DFT results

Crystal; Symmetry; Case; Functional; Result
FeNiAg2; P4mm; on the lattice of FeNiCu2; GGA-PBEsol; "mean distance to the nearest neighbour 2.389 Å; mean distance from the Ag site to its 12 nearest neighbours 2.571 Å"
plumbous oxide (PbO); Fm-3m; on the lattice of BaO; r2SCAN meta-GGA; "mean distance to the nearest neighbour 2.771 Å; mean distance from the Pb site to its 6 nearest neighbours 2.771 Å"